Calculated properties

With rMS-RPBEl, we obtain for YScAsTe (Cm) (remark: doubtful: it includes the strain energy of another functional's geometry) a mixing energy relative to Sc2AsTe and Y2AsTe in the R-3m structure of 12.44 meV atom⁻¹.